When the reaction O-H* + Co(EtCp)2 → O-Co(EtCp)* + EtCpH (first ligand exchange) on silanol-terminated SiO2(101) in the α-cristobalite structure, α_OH = 4.9 OH/nm² (single silanols only) (1.63 nm² slab cell) is calculated with r2SCAN+rVV10 (remark: not checked against measurements), the pre-reaction adsorption energy, negative when bound is -0.91 eV and the energy change from separated reactants to products still adsorbed on the surface is -0.23 eV.
When Si on Hf's site next to Ta on Hf's site in HfO2 (Pca21) (charge -2, spin 1/2, about C1 symmetry, nucleus: Hf with 7 O at 2.03 to 2.25 Å, 3.48 Å from the atom with the most spin) is calculated with DD-PBE0 on HSE06 geometries (remark: hardly checked against measurements for such a metal; the electron may be partly the host's own; the isotropic part lacks core polarization), the isotropic component of the ¹⁷⁷Hf hyperfine tensor is 11.5 MHz and the ¹⁷⁷Hf dipolar HFC A_dip (A∥ = A_iso + 2A_dip) is 0.38 MHz.